Simulation summary

r2SCAN gives PtSi (Pnma, #62) (isostructural with MnP, axes chosen so that b < a < c, pulled parallel to [001], only the axial stress nonzero) (remark: this method missed its lab check; in r2SCAN the structure is unstable, or nearly so, even before it's strained; earlier instabilities weren't tested) an ideal tensile strength σ_ideal at the first Cauchy stress maximum of 16.3 GPa.

r²SCAN with half a core hole gives an O atom (neighbours Ga at 1.89 Å (which has 5 O), Ga at 1.95 Å (6 O), Ga at 2.02 Å (5 O)) in amorphous In-Ga oxide (In:Ga = 1:5) (defect-free, quenched sample 8, 1 eV broadening, energy scale calibrated to ZnO's measured peak) (remark: such values missed their lab check; a learned potential made the glass) a position of the 5th of 5 absorption peaks at the O K edge of 544.4 eV.